Simulation summary

compound & system & method & remark & ¹¹⁵In hyperfine tensor average (A_xx + A_yy + A_zz)/3 [MHz] & principal ¹¹⁵In hyperfine coupling constant of least magnitude [MHz] & principal hyperfine parameter A_ii of ¹¹⁵In (second largest in magnitude) [MHz] & A_max(¹¹⁵In) (hyperfine principal value of largest magnitude) [MHz] \\
\hline
amorphous-phase InGaZnO4 & In atom (neighbours O at 2.10, 2.17, 2.19, 2.21, 2.25 and 2.34 Å; nearest metal Ga at 2.97 Å; 4.35 Å from the defect) at an O vacancy (charge +1; the missing O was bonded to 1 Ga and 2 Zn; nearest metals Ga at 1.7 Å, Zn at 2.1 Å, Zn at 2.4 Å, Ga at 3.2 Å and Ga at 3.4 Å) & r2SCAN meta-GGA & not checked against measurements; a learned potential made the glass; it may ionize in a larger cell; this method's Ga and In couplings were 30 to 70% too small in two measured radicals; the isotropic part lacks core polarization; this form is never the stable one in HSE06 & 67.8 & 67.1 & 67.3 & 68.8 \\